Q: What does DFT-PBEsol give for the band of the Hf-O stretch of OH bonded to two Hf (mixed with the Hf-Cl stretch of Cl bonded to Hf; the lower in wavenumber of 2 such; one mode per cell) at the reacting site after the step O-HfCl3* + H2O → O-HfCl2(OH)* + HCl (earlier: HfCl4 binds at O-H and loses Cl as HCl) on a-HfO₂ surface at a coverage of 6.7 OH/nm² (1.2 nm² cell) (remark: one small patch, and a learned potential made the glass; the product may have lower forms)?
A: The mean length of the bonds involved in the stretch is 2.269 Å.

Task: estimate the DFT-PBEsol result for the band of the O-H stretch of weakly hydrogen-bonded OH bonded to Si (one mode per cell) at the reacting site before the step Zn-O-H* + Hf(NMe2)4 → Zn-O-Hf(NMe2)3* + HNMe2 (earlier: ZnMe2 binds at O-H and loses Me as CH4, then H2O replaces the grafted group's Me with OH, releasing CH4) on α-cristobalite SiO2(101) with 4.9 single silanols per nm² (1.6 nm² cell).
Answer: mean length of the bonds involved in the stretch 0.985 Å

Q: What does DFT-PBEsol give for the band of the Al-O stretch of OH bonded to two Al and Hf (mixed with the motion of the slab's own bonds; antisymmetric Al-O stretch of OH bonded to two Al; the lower in wavenumber of 2 such; one mode per cell) at the reacting site before the step O-H* + (O)2HfCl2* → (O)3HfCl* + HCl (earlier: HfCl4 binds at O-H and loses Cl as HCl, then the grafted group loses Cl as HCl to another O-H) on hydroxyl-terminated α-Al₂O₃(0001) (15.3 μ-OH/nm²) (1.4 nm² cell)?
A: The mean length of the bonds involved in the stretch is 1.888 Å.

Task: estimate the r2SCAN+rVV10 result for the band of the Ge-H stretch of GeH bonded to three Ge (2 modes per cell) beside the reacting site before the step H2S(g) → SH* + H* (at two bonded surface atoms (bare Ge and bare Ge)) on otherwise H-terminated Ge(110) (1.4 nm² cell).
Answer: mean length of the bonds involved in the stretch 1.547 Å and bond-projected interatomic force constant in Cartesian coordinates 14.5 eV/Å²

Q: What does r2SCAN+rVV10 give for the band of the Si-B stretch of BH2 bonded to Si (one mode per cell) at the reacting site after the step BH3(g) → BH2* + H* (at two neighbouring top atoms (bare Si and bare Si)) on otherwise H-terminated Si(111) (1.2 nm² cell) (remark: the product may have lower forms)?
A: The mean length of the bonds involved in the stretch is 1.975 Å and the bond-projected interatomic force constant in Cartesian coordinates is 12.1 eV/Å².

Task: estimate the rev-vdW-DF2 result for the band of the symmetric N-H stretch of weakly hydrogen-bonded NH2 bonded to Si (one mode per cell) at the reacting site after the step N-H* + Hf(NMe2)4 → N-Hf(NMe2)3* + HNMe2 on amorphous Si₃N₄ surface terminated with 4.3 NH₂ and 4.3 NH groups per nm² (1.2 nm² cell) (remark: one small patch, and a learned potential made the glass; the product may have lower forms).
Answer: mean length of the bonds involved in the stretch 1.024 Å

Q: What does r2SCAN+rVV10 give for the band of the antisymmetric Sn-C stretch of CH3 bonded to Sn (2 modes per cell) at the reacting site before the step O-SnMe3* + H2O → O-SnMe2(OH)* + CH4 (earlier: SnMe4 binds at O-H and loses Me as CH4) on a-InGaZnO₄ surface at a coverage of 6.9 OH/nm² (1.2 nm² cell) (remark: one small patch, and a learned potential made the glass)?
A: The mean length of the bonds involved in the stretch is 2.143 Å and the bond-projected interatomic force constant in Cartesian coordinates is 10.8 eV/Å².

Q: What does DFT-PBEsol give for the band of the Mo-O stretch of O bonded to Mo and two Ti (one mode per cell) at the reacting site before the step MoO2Cl* → MoO2* + Cl* (earlier: MoO2Cl2 dissociates at its bond to Cl) on pristine anatase TiO₂(101) surface (1.2 nm² cell)?
A: The mean length of the bonds involved in the stretch is 1.816 Å.

Q: What does DFT-PBEsol give for the band of the C-H stretch of CH bonded to two C and two Ru (one mode per cell) at the reacting site before the step C5H5* → C5H4* + H* (earlier: Cp is adsorbed alone) on pristine Ru(0001) (1.0 nm² cell)?
A: The mean length of the bonds involved in the stretch is 1.101 Å.